Computed values

Calculations on VRh6Zn5 in Cmmm with DFT-r2SCAN yield a plasma energy ħω_p of 3.87 eV, an rms Fermi velocity ⟨v_F²⟩^(1/2) of 4.14 ×10⁵ m/s, a λ × ρ0 of 15.4 ×10⁻¹⁶ Ω m², a smallest principal plasma frequency of 3.44 eV, a ħω_p (max) of 4.60 eV and a product of resistivity and electron mean free path along the most favourable axis of 11.2 ×10⁻¹⁶ Ω m². Calculations on NaCuZr2F11 in P-1, #2 with DFT-HSE06 yield a calculated direct gap Eg^dir of 5.10 eV. With r2SCAN+rVV10, we obtain for CH7N7O4 in Pc, #7 a mean Bader charge on carbon atoms of 1.84 e, a mean Bader charge on hydrogen atoms of 0.48 e, a mean Bader charge on oxygen atoms of -0.51 e and a mean Bader charge on nitrogen atoms of -0.45 e. With r2SCAN+rVV10, we obtain for KLiTlCl3 in P2_1/m, #11 a calculated bandgap of 4.17 eV. With DFT-r2SCAN, we obtain for ScHfAg2Sn2 in P3m1, #156 a small-sphere absorption in water over the 400–700 nm range of 13 μm²/μm³ and a small-sphere absorption in water over the 700–1350 nm range of 4.2 μm²/μm³. Calculations on AgNi(SO4)F in P-1, #2 with r2SCAN+U yield an effective mass of electrons of 22.00 m0. Calculations on Y2Ru2In in Immm, #71 with DFT-r2SCAN yield a resistivity–mean free path product along the worst axis of 19.9 ×10⁻¹⁶ Ω m². Calculations on RbNaB2Cl8 in R-3m, #166 with r2SCAN+rVV10 yield an energy separation between the two highest valence bands of 0.00 eV. Calculations on La2Mg3Ag4 in Cmce, #64 with DFT-r2SCAN yield a mean Bader charge on lanthanum atoms of 1.33 e, a mean Bader charge on magnesium atoms of 1.35 e and a mean Bader charge on silver atoms of -1.68 e. Calculations on Sr4SbAsO in I4mm, #107 with r2SCAN+rVV10 shifted to the HSE06 gap yield a RI at 589 nm (polarization ⊥ c) of 3.11 and a refractive index along the c axis at 589 nm of 2.96. Calculations on Ce2CS in R-3m, #166 with DFT-r2SCAN yield an average volume per atom of 21.3 Å³/atom. With DFT-r2SCAN, we obtain for CoNi2Pt in P4/mmm, #123 a small-sphere absorption in water over the 400–700 nm range of 11 μm²/μm³ and a small-sphere absorption in water over the 700–1350 nm range of 4.0 μm²/μm³.